Computed values

GaIn2As2Sb (P-3m1) | PET-OMat-S (machine-learned potential) | second-order elastic constant C44 27.33 GPa | VRH Poisson's ratio 0.361 | speed of sound (longitudinal, polycrystalline) 3.422 km/s | isotropic aggregate VS 1.596 km/s | Debye temperature (elastic) 185.7 K
ScNaCs2H6 (Fm-3m) | GGA-PBEsol | second-order elastic constant C44 19.43 GPa | VRH Poisson's ratio 0.213 | speed of sound (longitudinal, polycrystalline) 3.526 km/s | isotropic aggregate VS 2.129 km/s | Debye temperature (elastic) 270.1 K